| compound | symmetry | system | functional | remark | result |
|---|---|---|---|---|---|
| dissociation of adsorbed CHNH into adsorbed CNH and H on the Ni/Si-terminated NiSi(111) surface | - | - | RPBE//rev-vdW-DF2 | - | ETS − EIS, with the adsorbed reactant as initial state 1.56 eV |
| a-SiO2 (4.1 OH/nm²) | - | reaction O-H* + MoOCl4 → O-MoOCl3* + HCl at a full inhibitor layer of trimethoxy(propyl)silane (bound by Si(nPr)(OMe)3 + H* → SiC5H13O2* + CH4O; 2.8 per nm²), less one molecule per cell,, 1.45 nm² cell | HSE06-D3(BJ)//r2SCAN+rVV10 | not checked against measurements; one patch of a glass that a learned potential made; the slab has a lower form | ETS relative to the separated reactants -0.24 eV; surface reaction barrier starting from the adsorbed state 0.85 eV; ΔETS, inhibited minus uninhibited surface, each at its best site 0.17 eV; E(adsorbed products) − E(separated reactants) -0.59 eV; reaction energy from the separated reactants to the separated products 0.02 eV |
| tetragonal ZrO2 (P42/nmc) with cation sites 3.12% occupied by Ge and O sites 1.56% vacant, uncompensated | - | stress-free, one quasi-random Zr31GeO63 cell | HSE | the same calculation in r2SCAN+rVV10 missed its lab check | mean static dielectric constant at fixed strain 48.1; lowest eigenvalue of the clamped static dielectric tensor 19.9; middle eigenvalue of the static dielectric tensor at fixed strain 60.4; highest principal component of the static clamped-strain permittivity 64.0 |
| GaAs | F-43m | slip by 1/2[110] on (001), between atomic planes 1.42 Å apart | r²SCAN | - | magnitude of the slip vector 4.008 Å |
| hexagonal dipalladium silicide | P-62m | 0.2 at.% excess Pd | RPBE + transition-state theory with r2SCAN vibrations | the same calculation in r2SCAN missed its lab check on diffusion in compounds; the vibrations may not be converged with the k-points; a lower path may exist; may not be converged with the cell's size; the crystal distorts easily, so it may depend on the cell; may be far off, as the crystal is nearly unstable | lg(D⊥c/(cm²/s)) for net, non-tracer transport of complete formula units, T = 100 °C -31.1; lg(D⊥c/(cm²/s)) for net, non-tracer transport of complete formula units, T = 300 °C -21.8; lg(D⊥c/(cm²/s)) for net, non-tracer transport of complete formula units, T = 400 °C -19.3 |
| gas-phase reaction MoH2Cp2 + Si(OH)2(OSiH3)2 → MoH(OSi(OH)(OSiH3)2)Cp2 + H2 | - | second reactant: a molecular model of a geminal silanol; surface modeled: silica | ωB97M-V//ωB97X-D3(BJ) | not checked against measurements | enthalpy barrier at 298 K with respect to the free reactants on the singlet potential energy surface 148.4 kJ mol⁻¹ |
| complex of B-for-Ga and Sc-for-Ga substitutions at a (10-10)-plane 180° domain wall in the wurtzite phase of GaN | - | the zigzag inversion boundary IDB*, charge 0, defect at (0.333, 0.667, 0) and (-0.667, -0.333, 0) of the non-polar parent's cell, one defect per 99 Å² of wall, wall moving held flat | r2SCAN on r2SCAN+rVV10 geometries | not checked against measurements | largest overall uphill energy for the domain wall to get past the defect, easier of the two directions 3.681 eV; Ea for domain-wall motion past the defect (overall, hard direction) 3.681 eV; pristine-wall migration barrier for the same area of wall 3.418 eV |
| amorphous InGaZnO4 with a low mass density of 4.75 g cm⁻³ | - | O atom (neighbours Zn at 1.96 Å (which has 4 O), In at 2.28 Å (5 O), In at 2.30 Å (6 O), In at 2.31 Å (3 O); 3.04 Å from the defect) at an O vacancy holding one H (charge -1; as H on metal; the missing O was bonded to 2 In and 1 Zn; nearest metals In at 1.4 Å, In at 2.4 Å, Zn at 2.6 Å, Ga at 3.1 Å and In at 3.7 Å) | LAK ΔSCF on r2SCAN geometries | not checked against measurements; a learned potential made the glass; metals trap two of the electrons, and in HSE06 such forms are almost never as stable as charge +1; without the cell's charged background, about 0.2 eV higher per unit of positive charge | ΔBE(O 1s) relative to the O mean in the defect-free film -0.86 eV |
| Cu adatom on the terminating Al layer of the C2/m CuAl(110) slab | - | ideal cut, lowest-energy termination, cell with β = 125° | RPBE + transition-state theory with r2SCAN vibrations | the same calculation in r2SCAN missed its lab check on pure metals' adatoms; its lowest form is Cu on Al's site plus Al adatom; a lower path may exist; this ideal face wouldn't be stable in equilibrium | log₁₀(D⊥ / cm² s⁻¹) of the defect at 300 °C, perpendicular to [1-10] -7.3; lg(δD) for surface mass transport, δD in cm³/s, T = 100 °C, across [1-10], stoichiometric crystal -21.3; lg(δD) for surface mass transport, δD in cm³/s, T = 300 °C, across [1-10], stoichiometric crystal -17.4; lg(δD) for surface mass transport, δD in cm³/s, T = 400 °C, across [1-10], stoichiometric crystal -16.3 |
| 4H-carborundum | P63mc | nitrogen interstitial, in its lowest form at each charge | HSE | not checked against measurements | Ω_rel at q = 0 11.2 Å^3; rate of change of formation energy with (001) in-plane biaxial tensile strain at charge 0 -330 meV/%; strain derivative of the defect formation energy for uniaxial stress along [100] (tensile strain positive), charge state 0, minimum over defect orientations -186 meV/%; strain derivative of the defect formation energy for uniaxial stress along [100] (tensile strain positive), charge state 0, maximum over defect orientations -20 meV/% |
| amorphous In-Ga-Zn-O (In:Ga:Zn = 1:3:2) | - | O atom (bonded to 1 In, 1 Ga and 2 Zn; 3.40 Å from the defect) at an O vacancy (charge +2; the missing O was bonded to 1 In and 2 Ga; nearest metals Ga at 2.3 Å, In at 2.3 Å, Ga at 2.8 Å, Ga at 3.2 Å and Ga at 3.2 Å) | HSE06 on r2SCAN geometries | such values missed their lab check; a learned potential made the glass | ¹⁷O C_Q -3.08 MHz |
| amorphous Si3N4 surface with 4.3 NH2 nm⁻² and 4.3 NH nm⁻² | - | reaction BuSH → SBu* + H* (by S-H scission, opening one of the surface's Si-N bonds; BuSH = butanethiol), 1.16 nm² cell | HSE06-D3(BJ)//r2SCAN+rVV10 | r2SCAN+rVV10 missed its lab check on barriers; its edge-sharing tetrahedra may be unusually reactive; one patch of a glass that a learned potential made; the slab has a lower form | surface reaction barrier starting from the adsorbed state 0.73 eV; ETS relative to the separated reactants -0.15 eV |
| wurtzite Al0.75Sc0.25N with Ge on 6.25% of the cation sites and compensating vacancies on 2.08% of the cation sites | - | stress-free, one quasi-random Al32Sc12Ge3N48 cell, single domain | r²SCAN | the same calculation in r2SCAN+rVV10 missed its lab check | piezoelectric charge constant d33 12.6 pm/V; piezoelectric charge constant d31 -4.3 pm/V; piezoelectric charge constant d15 -2.8 pm/V; film piezoelectric modulus d33,f under substrate clamping, along c 8.50 pm/V |
| monoclinic hafnium(IV) oxide | P21/c | tantalum interstitial, charge +1, atom: Ta with 7 O at 2.08 to 2.40 Å and 3 Hf at 2.57 to 2.83 Å, part of the defect | r2SCAN ΔSCF | such values missed their lab check, which had only other elements; the frozen core may make Ta's shifts 10 to 20% too large | Ta 4f core-level shift with respect to Ta_Hf in the +1 charge state -4.33 eV; initial-state component of the Ta 4f XPS chemical shift, referenced to tantalum substituting for hafnium in the +1 charge state -3.70 eV; Ta 4f XPS shift due to final-state effects (referenced to tantalum substituting for hafnium in the +1 charge state) -0.63 eV |
| dissociation of gas-phase AsO2Cl⁺ into AsOCl⁺ and O | - | - | ωB97M-V//ωB97X-D3(BJ) | not checked against measurements; unsure, as CCSD(T) disagrees | D(0 K) 1.80 eV |
| cubic metallic silver | Fm-3m | one fluorine atom captured by a single vacancy, vacancies in equilibrium, under 1 bar of F2, if no compound forms | RPBE on rescaled r2SCAN geometries | not checked against measurements; it has a very soft mode at the vacancy, so its vibrations are rough; beyond the dilute limit, so only a formal value | log10 of the fluorine solubility (atoms per host atom) at 100 °C 16.6; log10 of the fluorine solubility (atoms per host atom) at 400 °C 8.5; log10 of the fluorine solubility (atoms per host atom) at 800 °C 4.9 |